| crystal | symmetry | system | theory | remark | result |
|---|---|---|---|---|---|
| InAlS$_3$ | R32 | - | GGA-PBEsol | - | formation energy -0.8 eV/atom |
| (11$\bar{2}$0) HfTaN$_2$ surface | P$\bar{6}$m2 | d$_{slab}$ = 9.1 Å | vdW-DF2 | doubtful: it includes the strain energy of another functional's geometry | surface energy 2.0 J/m2 |